1. a-SiO2 (4.1 OH/nm²), reaction O-H* + Ru(EtCp)(dmpd) → O-Ru(EtCp)* + Hdmpd (Ru(EtCp)(dmpd) = (2,4-dimethylpentadienyl)(ethylcyclopentadienyl)ruthenium) at a full inhibitor layer of (dimethylamino)trimethylsilane (bound by SiMe3(NMe2) + H* → SiC3H9* + C2H7N; 2.8 per nm²), less one molecule per cell,, 1.45 nm² periodic slab, gas held at 10 Pa: transition-state theory on optB88-vdW//r2SCAN+rVV10 (remark: not checked against measurements; from a constrained structure, not a true saddle; one patch of a glass that a learned potential made; the slab has a lower form; the top may be a constrained point on the way into the layer; with estimated vibrations) Arrhenius activation energy referenced to the adsorbed state at 250 °C 1.79 eV, log10 k_fwd (k_fwd in s⁻¹, adsorbed reactant) at 250 °C -3.9, common logarithm of the rate coefficient for the reverse process (per second) at 250 °C 3.3, log10 of the reactive sticking coefficient at 250 °C -13.8
2. a-Al2O3 (7.2 OH/nm²), reaction C2H5O* + H2O → EtOH + OH* at a full inhibitor layer of ethanol (bound by EtOH + OH* → C2H5O* + H2O; 5.4 per nm²), 1.11 nm² periodic slab, gas held at 10 Pa: transition-state theory on ωB97M-V//r2SCAN+rVV10 (remark: r2SCAN+rVV10 missed its lab check on layers' densities and losses; one patch of a glass that a learned potential made; the reference surface relaxed to a lower form; the slab has a lower form) Arrhenius activation energy referenced to the adsorbed state at 250 °C 0.83 eV, log10 k_fwd (k_fwd in s⁻¹, adsorbed reactant) at 250 °C 4.3, common logarithm of the rate coefficient for the reverse process (per second) at 250 °C 11.2, log10 of the reactive sticking coefficient at 250 °C -4.7
3. clean Ru(0001), reaction HfCl4 → HfCl3* + Cl* at a full inhibitor layer of pyridine (bound by pyridine → pyridine*; 2.5 per nm²), 1.57 nm² periodic slab, gas held at 10 Pa: transition-state theory on optB88-vdW//r2SCAN+rVV10 (remark: not checked against measurements; the inhibitors move aside, over an unknown barrier; with estimated vibrations) Arrhenius activation energy referenced to the adsorbed state at 250 °C 0.36 eV, log10 k_fwd (k_fwd in s⁻¹, adsorbed reactant) at 250 °C 9.6, common logarithm of the rate coefficient for the reverse process (per second) at 250 °C 2.3, lg(rf / s⁻¹) per site, reverse reaction excluded, T = 250 °C 4.1
4. clean Cu(111), reaction RuO4 → RuO3* + O* at a full inhibitor layer of aniline (bound by aniline → C6H6N* + ½ H2; 5.4 per nm²), less one molecule per cell,, 1.48 nm² periodic slab, gas held at 10 Pa: transition-state theory on rev-vdW-DF2//r2SCAN+rVV10 (remark: not checked against measurements; from a constrained structure, not a true saddle; the adsorbed precursor is ionized, so this holds only at about one per cell; the rate leaves out the wait in a deeper state, so may be far too fast; the top may be a constrained point on the way into the layer; with estimated vibrations) Arrhenius activation energy referenced to the adsorbed state at 250 °C 1.14 eV, log10 k_fwd (k_fwd in s⁻¹, adsorbed reactant) at 250 °C 1.1
5. a-Si3N4 with 4.3 NH2/nm² and 4.3 NH/nm², reaction N-H* + Ru(tmm)(CO)3 → N-Ru(CO)3(tmm·H)* (Ru(tmm)(CO)3 = tricarbonyl(trimethylenemethane)ruthenium) at a full inhibitor layer of butanal (bound by butanal → C4H8O*; 0.9 per nm²), 1.16 nm² periodic slab, gas held at 10 Pa: transition-state theory on rev-vdW-DF2//r2SCAN+rVV10 (remark: not checked against measurements; from a constrained structure, not a true saddle; its edge-sharing tetrahedra may be unusually reactive; one patch of a glass that a learned potential made; the slab has a lower form; the true top may be higher; with estimated vibrations) Arrhenius activation energy referenced to the adsorbed state at 250 °C 0.93 eV, log10 k_fwd (k_fwd in s⁻¹, adsorbed reactant) at 250 °C 4.2, common logarithm of the rate coefficient for the reverse process (per second) at 250 °C 7.8, lg(rf / s⁻¹) per site, reverse reaction excluded, T = 250 °C -4.2
6. Si(110) surface with each topmost Si atom capped by one hydrogen atom, reaction Si-H* + SiH3Me → Si-SiH2Me* + H2 (SiH3Me = methylsilane), 1.25 nm² periodic slab, gas held at 10 Pa: transition-state theory on ωB97M-V//r2SCAN+rVV10 (remark: r2SCAN+rVV10 missed its lab check on sticking probabilities; a lower path may exist) Arrhenius activation energy referenced to the adsorbed state at 250 °C 2.77 eV, log10 k_fwd (k_fwd in s⁻¹, adsorbed reactant) at 250 °C -14.8, common logarithm of the rate coefficient for the reverse process (per second) at 250 °C -15.2, log10 of the reactive sticking coefficient at 250 °C -27.9
7. a-HfO2 (6.7 OH/nm²), reaction [C6H13S]* + HfCp(NMe2)3 → NMe2* + [C6H13S]Hf(C5H5)(NMe2)2 (HfCp(NMe2)3 = (cyclopentadienyl)tris(dimethylamido)hafnium) at a full inhibitor layer of hexanethiol (bound by HexSH + OH* → C6H13S* + H2O; 4.2 per nm²), less one molecule per cell,, 1.19 nm² periodic slab, gas held at 10 Pa: transition-state theory on optB88-vdW//r2SCAN+rVV10 (remark: not checked against measurements; from a constrained structure, not a true saddle; one patch of a glass that a learned potential made; with estimated vibrations) Arrhenius activation energy referenced to the adsorbed state at 250 °C 1.72 eV, log10 k_fwd (k_fwd in s⁻¹, adsorbed reactant) at 250 °C -8.5, common logarithm of the rate coefficient for the reverse process (per second) at 250 °C -3.9, log10 of the reactive sticking coefficient at 250 °C -16.6
8. clean W(110), reaction [CH3S]* + MoCl5 → Cl* + [CH3S]MoCl4* at a full inhibitor layer of methanethiol (bound by MeSH → CH3S* + ½ H2; 8.1 per nm²), 1.48 nm² periodic slab, gas held at 10 Pa: transition-state theory on optB88-vdW//r2SCAN+rVV10 (remark: not checked against measurements; a lower path may exist; each molecule is taken to wait as the bound ion; from a constrained structure, not a true saddle; the adsorbed precursor is ionized, so this holds only at about one per cell; with estimated vibrations) Arrhenius activation energy referenced to the adsorbed state at 400 °C 3.03 eV, log10 k_fwd (k_fwd in s⁻¹, adsorbed reactant) at 400 °C -11.3
9. clean Mo(110), reaction C7H5O* + H2 → benzaldehyde + H* at a full inhibitor layer of benzaldehyde (bound by benzaldehyde → C7H5O* + ½ H2; 2.0 per nm²), 1.54 nm² periodic slab, gas held at 10 Pa: transition-state theory on optB88-vdW//r2SCAN+rVV10 (remark: r2SCAN+rVV10 missed its lab check on layers' densities and losses; a barrierless path may exist; the saddle covers only part of the step; the saddle may be that of another motion; the top comes before the co-reactant splits) Arrhenius activation energy referenced to the adsorbed state at 250 °C 0.17 eV, log10 k_fwd (k_fwd in s⁻¹, adsorbed reactant) at 250 °C 12.6, common logarithm of the rate coefficient for the reverse process (per second) at 250 °C 6.9, log10 of the reactive sticking coefficient at 250 °C -21.5
10. clean TiN(100), reaction [C4H10N]* + MoO2Cl2 → Cl* + [C4H10N]MoO2Cl* at a full inhibitor layer of butylamine (bound by BuNH2 → C4H10N* + ½ H2; 5.6 per nm²), 1.78 nm² periodic slab, gas held at 10 Pa: transition-state theory on r2SCAN+rVV10 (remark: not checked against measurements; from a constrained structure, not a true saddle; the top may be a constrained point on the way into the layer; with estimated vibrations) Arrhenius activation energy referenced to the adsorbed state at 400 °C 0.21 eV, log10(ν / s⁻¹) of the reaction out of the adsorbed state at 400 °C 12.2, log10 k_fwd (k_fwd in s⁻¹, adsorbed reactant) at 400 °C 10.6, common logarithm of the rate coefficient for the reverse process (per second) at 400 °C -11.4, log10 of the reactive sticking coefficient at 400 °C -2.1
11. a-TiO2 (4.1 OH/nm²), reaction O-H* + Ru(tmm)(CO)3 → O-Ru(CO)3(tmm·H)* (Ru(tmm)(CO)3 = tricarbonyl(trimethylenemethane)ruthenium) at a full inhibitor layer of 3-hexyne (bound by hexyne + H* → C6H11*; 2.7 per nm²), less one molecule per cell,, 1.46 nm² periodic slab, gas held at 10 Pa: transition-state theory on HSE06-D3(BJ)//r2SCAN+rVV10 (remark: not checked against measurements; one patch of a glass that a learned potential made; with estimated vibrations) Arrhenius activation energy referenced to the adsorbed state at 250 °C 1.25 eV, log10 k_fwd (k_fwd in s⁻¹, adsorbed reactant) at 250 °C 0.1, common logarithm of the rate coefficient for the reverse process (per second) at 250 °C 1.7, lg(rf / s⁻¹) per site, reverse reaction excluded, T = 250 °C -7.2